DFT results

## (001)-oriented MoMnO₄ surface (space group P2/c), 9.5 Å film
LDA results
remark: not the ground state
E_surf: 1.44 J m-2